Computed values

- M-phase (P21/c) ZrO2 (-111) film with 6 layers of metal ions and vacuum on both sides, before adsorption: PBEsol on r2SCAN+rVV10 geometries (remark: not checked against measurements) E_surf (mean of both faces) 1.1 J m⁻², E − E(bulk monoclinic P21/c) 249.5 meV per cation, magnitude of the vacuum potential step across the slab 0.00 eV
- unsupported (001) nanosheet comprising 3 cationic layers of orthorhombic Pca21-Hf0.5Zr0.5O2, polarization along the c axis, alternating Hf/Zr layers, OH⁻ added to the positive side and H⁺ to the negative side, 1 of each per 26 Å² surface cell: HSE06 on r2SCAN+rVV10 geometries (remark: not checked against measurements) E_surf (mean of both faces, relative to the crystal and free H2O at 0 K) 1.2 J m⁻², energy above the monoclinic bulk (space group P21/c), with H2O referenced to the free molecule at 0 K 729.3 meV per cation, bulk energy of the parent phase with respect to monoclinic P21/c bulk 67.1 meV per cation, adsorption energy ΔE_ads of H2O on the bare slab, normalized per pair of surface charges added (negative if stabilizing) -3.142 eV
- unsupported (010) nanosheet comprising 6 cationic layers of orthorhombic Pca21-HfO2, c-axis polarization, substitution of 2 Cl for one O on both sides of the slab (1 per side, cell area 26 Å²): r2SCAN on r2SCAN+rVV10 geometries (remark: not checked against measurements) E_surf (mean of both faces, relative to the crystal and free HCl and H2O at 0 K) 1.2 J m⁻², ΔE vs. bulk m-phase (P21/c) and free HCl and H2O at 0 K 398.9 meV per cation, bulk energy of the parent phase with respect to monoclinic P21/c bulk 61.7 meV per cation, energy of the exchange reaction between the bare film and HCl, evolving H2O, per O replaced by 2 Cl (negative if exothermic) -1.394 eV, magnitude of the vacuum potential step across the slab 0.00 eV